Compound	Space group	Functional	Energy of formation [eV/atom]
Fe3O2Br5	Imm2	r2SCAN+U+rVV10	-0.9
Ta$_3$Os$_4$SiB$_2$	#127	DFT-PBE	-0.3
Na$_2$GeS$_3$	#9	r2SCAN+rVV10	-1.0
Na$_3$MnO$_4$	#31	r2SCAN+rVV10	-1.9